{"formula": "ClF3 on NH2/H-terminated Si(100)-(2×1), one of each per dimer, with the NH2 groups all on one side of the dimer row", "case": "coverage 0.85 per nm², reacted: split into Cl (on Si) and 3 × F (on Si), 3 Cl-F bonds opened", "xc": "rev-vdW-DF2//r2SCAN+rVV10", "remark": "not checked against measurements; other products may be lower", "reactive adsorption energy from the gas (negative if exothermic) [eV]": -10.40}